compound  system  theory  E$_{g}$ (G0W0/r2SCAN) [eV]  minimum direct quasiparticle gap within a single spin channel (G_0W_0, r²SCAN starting point) [eV]  energy separation between spin-up and spin-down conduction band edges from one-shot GW on r2SCAN [eV]  energy separation between the spin-up and spin-down valence band maxima in single-shot GW starting from r2SCAN [eV]
calcite-type iron borate  start: r²SCAN  G0W0 from r²SCAN  3.27  3.27  0.00  0.00